Computed values

Compound & Symmetry & Theory & Calculated bandgap [eV] \\
\hline
MgZn₂S₂Se & I4̄m2, No. 119 & PBEsol & 1.93 \\